DFT results

When Co2GaGe [Fm-3m] (on the lattice of Co2AlGe) is calculated with PBEsol, the density of states within about 0.2 eV of the Fermi level is 0.426 states/eV per atom, the mean Fermi velocity is 4.545 10⁵ m/s, the spin polarisation near the Fermi level is 23.04 %, the shear modulus (Hill average) is 67.16 GPa, the Young's modulus (Hill average) is 182.3 GPa and the elastic constant C11 is 295.8 GPa.
When TaFe4Hg [F-43m, no. 216] is calculated with HISS, the theoretical band gap is 0.00 eV.
We ran PBEsol on Ba4TeSI2 [P-1, no. 2] and found that its density of states within about 0.4 eV of the Fermi level is 0.432 states/eV per atom and its energy relative to the P2/m order is 19.54 meV/atom.
When SrAuTeF [P4/nmm, no. 129] is calculated with PBEsol, the density is 8.314 g/cm³, the mean distance to the nearest neighbour is 2.686 Å, the lattice constant a is 4.296 Å and the mean distance from the Au site to its 8 nearest neighbours is 2.947 Å.
When WCo2Ni [P4/mmm, no. 123] is calculated with PBEsol (remark: doubtful: the average over energy may be far from the value at the Fermi level itself, and can even change the other way), the density of states within about 0.2 eV of the Fermi level is 0.518 states/eV per atom.
When C4H10N2O2 [Pnma, no. 62] is calculated with r2SCAN+D4, the theoretical band gap is 4.85 eV.
When ordered Hg0.75Cd0.25S0.5Se0.5 [Cmm2, no. 35] is calculated with Stillinger-Weber (force field), the volume is 26.5 Å³ per atom.
When TiRhPtCu [Pmmm, no. 47] (at 1.5 gigapascals) is calculated with SG4, the density of states within about 0.2 eV of the Fermi level is 0.212 states/eV per atom and the mean Fermi velocity is 4.058 10⁵ m/s.
We ran HSE06 on LaAu [Pm-3m, no. 221] and found that its density of states within about 0.2 eV of the Fermi level is 0.583 states/eV per atom and its mean Fermi velocity is 7.736 10⁵ m/s.
When SrCaIrPtSn4 [Amm2] (+1% biaxial strain in the (001) plane, other dimensions held) is calculated with BEEF-vdW, the theoretical band gap is 0.00 eV.
When Co4Cu [I4/m, no. 87] (in the unit cell of Ir4Cu) is calculated with MVS, the density of states within about 0.2 eV of the Fermi level is 1.099 states/eV per atom, the spin polarisation near the Fermi level is -75.50 % and the largest spin moment on one atom is 2.141 μB.
We ran MACE-MPA-0 (machine-learned potential) on La2Ir3Pd4 [Fmmm, no. 69] and found that its energy of formation is -0.56 eV per atom.
We ran GW (G0W0@HSE06) on Ti4Co3IrBi4 [P-43m, no. 215] and found that its theoretical band gap is 1.21 eV.
We ran r2SCAN on Ca2AgAuAs2 [Pmmn] and found that its density is 6.600 g/cm³ and its mean distance to the nearest neighbour is 2.769 Å.
We ran HSE06 on Li2RaTiSe4 [I-42m, no. 121] and found that its theoretical band gap is 2.67 eV.
We ran mBEEF on Sc2CrCo9 [P4/mmm] (remark: doubtful) and found that its density of states within about 0.4 eV of the Fermi level is 0.582 states/eV per atom, its spin polarisation near the Fermi level is -79.58 % and its largest spin moment on one atom is 2.687 μB.